{"compound": "ScZr2Fe", "space_group": "Pnma", "method": "MACE-MPA-0 (machine-learned potential)", "average volume per atom [Å^3/atom]": 20.1}
{"compound": "Zn2SiO4-V", "expt.": "Zn2SiO4 (phenakite type, R-3): formation enthalpy = -1636.8 kJ/mol, or -2.4235 eV/atom", "method": "AM05", "remark": "doubtful: it includes the strain energy of another functional's geometry", "ΔHf [eV/atom]": -1.96}
{"compound": "SnRu2La5", "space_group": "Fmmm", "system": "Zr_La center (4-fold site), substituted fraction x = 1/20", "method": "PBEsol", "a-axis lattice constant [Å]": 11.13, "b [Å]": 11.15, "c-axis length [Å]": 13.98, "⟨dNN⟩ (dopant site, 4-fold coordination) [Å]": 2.855, "volume change per atom [%]": -0.837}
{"compound": "Mo5B2P", "space_group": "Fmmm", "system": "C substituting for B, 1 in 8", "method": "rev-vdW-DF2", "DOS within ~0.4 eV of EF [states/eV per atom]": 0.648}
{"compound": "Al2GaSc2N5", "space_group": "R-3m", "method": "r2SCAN", "a-axis lattice constant [Å]": 3.031, "c-axis length [Å]": 36.72}
{"compound": "PbSr3Sb2O", "space_group": "I4mm", "method": "r2SCAN", "average volume per atom [Å^3/atom]": 29.9}
{"compound": "Ga3InTe2Se2", "space_group": "Cm", "method": "SevenNet-l3i5+D3(BJ) (machine-learned potential)", "bulk modulus B [GPa]": 26}
{"compound": "PdCs2TeSe", "space_group": "Pmc21", "method": "HISS", "bulk modulus B [GPa]": 25}
{"compound": "Al2IrTi", "space_group": "I-4m2", "system": "(100) face, t_film = 9.7 Å", "method": "PBEsol", "calculated band gap [eV]": 0.00}
{"compound": "Sc4PtAu3", "space_group": "Pmmm", "system": "neutral Au-on-Sc antisite (next to 6 Au, 2 Pt and 6 Sc), 32-atom cell, from the pure elements", "method": "HSE06", "remark": "doubtful: it includes the strain energy of another functional's geometry", "formation enthalpy [eV]": 0.41}
{"compound": "MoPt2Cu", "space_group": "P4/mmm", "system": "(110) surface, 7.8 Å film", "method": "r²SCAN+SOC", "electron work function [eV]": 4.90}
{"compound": "PdBaO3", "space_group": "C2/m", "system": "(010) face, t_film = 5.6 Å", "method": "r²SCAN+D3(BJ)", "surface energy [J m⁻²]": 0.94}
{"compound": "GaB2P2Sb", "space_group": "P3m1", "system": "Ge substituting for P (next to 3 B and 1 Ga), 1 in 8", "method": "HSE06", "calculated widest band gap in the vicinity of the Fermi level [eV]": 0.746, "calculated energy separation between the highest filled and lowest empty states [eV]": 0.000}
{"compound": "SnIrZr", "space_group": "P-62c", "system": "In_Sn center, substituted fraction x = 1/12", "method": "SevenNet-0 (machine-learned potential)", "substitutional energy [eV]": 0.38}
{"compound": "MoN", "space_group": "P63/mmc", "system": "Ce_Mo center (site 1 of 2), substituted fraction x = 1/16", "method": "HSEsol", "DOS within ~0.4 eV of EF [states/eV per atom]": 0.287}
{"compound": "Sc3RhAl3Si2", "space_group": "P-62m", "system": "(10-10) surface, 22.8 Å film", "method": "r2SCAN", "average nearest-neighbor distance [Å]": 2.617, "film thickness measured between the outermost atomic centers [Å]": 21.62, "minimum interatomic distance [Å]": 2.524}
{"compound": "ZrCo2Si2", "space_group": "I4/mmm", "system": "Bi_Zr center, substituted fraction x = 1/5", "method": "optB88-vdW", "remark": "doubtful: it includes the strain energy of another functional's geometry", "substitutional energy [eV]": 4.40}
{"compound": "Fe2RuZr3", "space_group": "P4/mmm", "system": "(101) face, t_film = 6.0 Å", "method": "PBEsol", "surface energy [J m⁻²]": 2.66}
{"compound": "TaCaNO2", "space_group": "I4/mcm", "method": "MACE-MPA-0 (machine-learned potential)", "average volume per atom [Å^3/atom]": 12.6}
{"compound": "KAg3ZrSe4", "space_group": "P-43m", "system": "Cd substituting for Ag, 8.33% Cd", "method": "r2SCAN", "remark": "doubtful: the moment doesn't fit the electron count, so bands are partly filled on this k-mesh", "net spin magnetic moment per cell [Bohr magnetons]": 0.750, "largest atomic spin magnetic moment [Bohr magnetons]": 0.112}
{"compound": "Nb5SeO", "space_group": "Cmmm", "method": "rVV10", "DOS within ~0.4 eV of EF [states/eV per atom]": 0.757}
{"compound": "ZnLaC", "space_group": "C2/m", "system": "Ga_Zn center, substituted fraction x = 1/8", "method": "PBEsol", "DOS within ~0.4 eV of EF [states/eV per atom]": 0.643}
{"compound": "InAg4Y3S8", "space_group": "C2/m", "system": "Co_Ag center (site 1 of 3), substituted fraction x = 1/8", "method": "r²SCAN0", "calculated energy separation between the highest filled and lowest empty states [eV]": 2.127, "largest atomic spin magnetic moment [Bohr magnetons]": 1.989}
{"compound": "Co4PdPt3", "space_group": "Cm", "method": "BEEF-vdW", "net magnetization [μB/atom]": 1.13}